m-HfO2, tantalum–indium complex (TaHf–InHf), charge +1, spin 1/2, about C1 symmetry, nucleus: Hf with 7 O at 2.04 to 2.23 Å, 2.23 Å from the atom with the most spin; HSE06; site spin magnetisation (Voronoi-cell integration) -0.012 electrons; spin-up minus spin-down p occupation in the atom's PAW sphere -0.001 electrons; d-projected spin magnetization within the atom's PAW sphere -0.012 electrons
rutile TiO2, magnesium dopant on a titanium site (MgTi), μ_tot(q = 0) = 0 μB, μ_tot(q = -1) = 1 μB, q = -1 in a metastable atomic configuration; HSE06 (remark: the same atoms are lower as another defect; one charge is never the lowest (negative U); depends on the cell's size; the host also self-traps holes; such values missed their lab check); emission linewidth at 0 K for hole capture by the -1 charge state 0.55 eV
beta-Ga2O3 (C2/m, monoclinic), tin–carbon complex (SnGa–CO), charge -1, on the O site with 4 Ga at 1.87 to 2.07 Å and the Ga site with 6 O at 1.94 to 2.07 Å, atom: C with 3 Ga at 1.88 to 1.97 Å and 1 Sn at 2.06 Å, part of the defect; HSE06 ΔSCF on r2SCAN geometries (remark: such values missed their lab check); C 1s core-level binding energy shift relative to interstitial C in charge state +4 -11.72 eV
cubic Sc2O3, vacancy–nitrogen complex (VSc–NO), charge state +2, at the Sc site coordinated by 6 O at 2.08–2.16 Å; r2SCAN (remark: such values missed their lab check, which had only other elements); initial-state shift in Sc 2p core-electron binding energy (ΔCEBE) from its perfect-crystal value, for a single atom 4.4 Å from the defect center 0.58 eV
alpha-quartz GeO2 (P3121, trigonal), vacancy–fluorine complex (VO–FO), most stable geometry for each charge state; DD-r2SCAN (remark: not checked against measurements); relaxation volume for q = +1, E_F at the VBM -11.7 Å³; defect relaxation volume in charge state +1 at E_F = E_CBM -4.1 Å³; dE_f/dε_∥ ((001) biaxial strain, tension positive, charge state +1, E_F = E_VBM) 51 meV/%; lowest slope of formation energy vs. tensile strain among defect orientations, uniaxial stress along [100], charge +1, Fermi level at the valence band maximum 5 meV/%; upper limit over orientations of the formation energy vs. tensile strain slope, uniaxial stress along [100], charge +1, Fermi energy at the valence band edge 40 meV/%
S grain-boundary diffusion in the Σ = 11 (332)[1-10] symmetric tilt GB of FCC Cu; r2SCAN (remark: this method missed its lab check); E_seg relative to the most stable bulk Cu site (negative = bound) -0.68 eV
Si(110), with one H on each top Si atom, etch step (*Si)(*SiH)2SiH + H2O(g) + NH3(g) → (*Si)(*SiH)2Si(OH) + H2(g) + NH3(g) (H2O replacing H, with NH3 as the proton's relay), 1.25 nm² cell; transition-state theory on HSE06-D3(BJ)//r2SCAN+rVV10 (remark: r2SCAN+rVV10 missed its lab check on barriers); log10(k/s⁻¹) for barrier crossing from the adsorbed state at 25 °C -7.1; log10(k/s⁻¹) for barrier crossing from the adsorbed state at 250 °C 0.1; log10(k/s⁻¹) for barrier crossing from the adsorbed state at 600 °C 3.8
amorphous indium gallium zinc oxide with an atomic ratio of In:Ga:Zn = 1:3:6, Zn atom (bonded to 4 O at 1.90 to 2.02 Å), pristine, quenched model 7; r2SCAN with semicore states (remark: such values missed their lab check; a learned potential made the glass); ⁶⁷Zn quadrupole coupling constant (C_Q) -15.4 MHz
zinc-blende SiC, vanadium dopant on a silicon site, most stable geometry for each charge state; HSE06 (remark: not checked against measurements); relaxation volume ΔV_rel of the 0 charge state 3.7 Å³; minimum dE_f/dε over defect orientations for biaxial tensile strain in the (001) plane, charge state 0 -86 meV/%; (dE_f/dε_∥)_max over orientations, (001) biaxial strain, tension positive, q = 0 -44 meV/%; minimum ∂E_form/∂ε over orientations, uniaxial tension along [110] with lateral relaxation, charge state 0 -45 meV/%; strain derivative of the defect formation energy for uniaxial stress along [110] (tensile strain positive), charge state 0, maximum over defect orientations -23 meV/%
Al-doped tetragonal ZrO2 (P42/nmc, 6.25% cation substitution, 1.56% of O sites vacant for charge compensation) with dopants sequentially filling adjacent cation planes perpendicular to the b axis of the polar phase, Zr30Al2O63 supercell, cell shape and volume relaxed to zero stress; PBEsol (remark: the same calculation in r2SCAN+rVV10 missed its lab check); relative energy with respect to the ferroelectric Pca2_1 phase -21.5 meV per formula unit
tetragonal WSi2 (I4/mmm, tetragonal), niobium dopant on a silicon site (NbSi); r2SCAN (remark: not checked against measurements; may not be converged with the cell's size); dissolution energy of Nb with elemental bulk Nb and Si as reference states 2.75 eV
PtSSe (S-Pt-Se upward) on SnS2, AbC BaC stacked heterobilayer, stacking order: bottom → top, anions: uppercase, in-plane lattices: strained to match; rev-vdW-DF2 with spin-orbit coupling (remark: not checked against measurements); valence band edge E_v relative to the upper vacuum level (at fractional position 0.34 along the line from Γ to K) -5.482 eV; layer 1 character of the valence-band maximum (bottom layer = 1) 13 %; layer 2 character of the valence-band maximum (bottom layer = 1) 87 %; conduction band edge at M with respect to the vacuum level above the slab -4.968 eV; wavefunction weight on layer 1 from the bottom at the conduction band edge E_c 97 %; wavefunction weight on layer 2 from the bottom at the conduction band edge E_c 3 %
hexagonal AlV2C (P63/mmc, hexagonal), gallium dopant on a vanadium site (Ga_{V}); PBEsol on r2SCAN geometries (remark: not checked against measurements); dissolution energy of Ga with elemental bulk Ga and V as reference states 2.88 eV
tetragonal Ta4N5 (I4/m, tetragonal), potassium interstitial defect (K_{i}); r2SCAN (remark: not checked against measurements); E_sol(K) vs. bulk K 4.19 eV
C-type Y2O3, fluorine–fluorine complex (FO–FO), charge -1, spin 1/2, about C1 symmetry, nucleus: Y with 6 O at 2.25 to 2.37 Å, 3.67 Å from the atom with the most spin; PBEsol on HSE06 geometries; site spin magnetisation (Voronoi-cell integration) 0.120 electrons
α-cristobalite SiO2(101) with 4.9 OCH3 per nm², recoil ejection of SiO(CH3) from the surface, kick along the outward normal to the group SiO(CH3) as a whole, which has 3 Si-O bonds to the surface and whose Si lies 3.33 Å below the highest atom, 1.63 nm² cell at 0 K; r2SCAN+rVV10 on r2SCAN geometries (remark: not checked against measurements); ΔE for removal of neutral SiO(CH3) to infinity (all atoms frozen) 16.27 eV
V_O + H near the interface of o-Hf0.5Zr0.5O2(100) on amorphous Al2O3, a-Al2O3 side of interface 1, d = 0.7 Å; TASK (remark: one site in one model; one charge is only metastable; the passivant doesn't stay bonded at the defect; the same calculation in HSE06 missed its lab check); CTL (+2/+1) relative to the o-Hf0.5Zr0.5O2 VBM 0.45 eV
monoclinic ZnGaInO4 (P2/m, monoclinic), zinc–tin complex (ZnGa–SnIn), cation-ordered model, 6-fold O-coordinated In site, mean neighbour distance 2.19 Å, spin moment 1 μB at charge +1 and 0 μB at charge 0; HSE06; mass-weighted atomic displacement between the relaxed +1 and 0 charge states 2.70 amu^½ Å; maximum atomic displacement between charge states +1 and 0 0.15 Å
AlN(10-10) slab with each top Al terminated by a single NH2 and each top N by a single H, Sn atom (in C6H18N3Sn; bonded to 3 N, and to 2 N of the surface) of the adsorbed product of the step N-H* + Sn(NMe2)4 → N-Sn(NMe2)3* + HNMe2, coverage 1.08 × 10¹⁴ cm⁻²; r2SCAN ΔSCF on r2SCAN+rVV10 geometries (remark: not checked against measurements; the product may have lower forms); Sn 3d5/2 XPS shift relative to Sn bonded to 4 N in tetrakis(dimethylamido)tin vapor -1.69 eV; initial-state part of the Sn 3d5/2 shift (relative to Sn bonded to 4 N in gaseous Sn(NMe2)4) -0.75 eV; final-state (screening) part of the Sn 3d5/2 shift (relative to Sn bonded to 4 N in gaseous Sn(NMe2)4) -0.94 eV
non-crystalline In2O3, O atom (neighbours In at 2.00 Å (which has 4 O), In at 2.13 Å (6 O), In at 2.14 Å (6 O); 2.74 Å from the defect) at an O vacancy (charge +2; the missing O was bonded to 4 In; nearest metals In at 2.3 Å, In at 2.5 Å, In at 2.5 Å, In at 2.7 Å and In at 3.7 Å); r2SCAN with half a core hole (remark: such values missed their lab check; a learned potential made the glass); O K-edge absorption onset shift relative to the same atom without the defect -0.42 eV; shift in the center of gravity of the O K-edge absorption relative to the same atom without the defect 0.03 eV
antiferrodistortive TiSrO3, osmium dopant on a titanium site (OsTi), charge +4, atom: Ti with 6 O at 1.92 to 2.01 Å, 5.5 Å from the defect; r2SCAN ΔSCF (remark: such values missed their lab check, which had only other elements); Ti 2p core-level shift (CLS) referenced to the ideal bulk crystal 0.13 eV; Ti 2p initial-state CLS vs. defect-free bulk 0.10 eV; screening contribution to the Ti 2p binding-energy shift with respect to the pristine crystal 0.03 eV
calcium-doped wurtzite ZnO (25% of cation sites), (0001) film, equibiaxial strain +2%, one SQS realization, cell contents Zn36Ca12O48; r2SCAN (remark: not checked against measurements); kt2 (electromechanical coupling) 22.3 %
adsorbate-free θ-phase TaN(0001) with Ta as the top layer, ordered monolayer of the phosphonic acid C4H11O3P (R-PO(OH)2 → RPO3H* + ½ H2, R = butyl), areal density 4.48 nm⁻², 1-molecule supercell; rev-vdW-DF2 (remark: this kind of calculation missed its lab check; such tilts were far too large); chain tilt angle from the surface normal 39 deg
gas-phase ligand exchange TiH(CH3)Cp2 + SiH4 → TiH2Cp2 + SiH3CH3; ωB97X-D3(BJ); entropy change from separated reactants to the transition state on the singlet potential energy surface at 298 K and 1 bar -180.3 J/(mol K); zero-point vibrational energy contribution to the enthalpy of activation from separated reactants along the singlet path 16.6 kJ mol⁻¹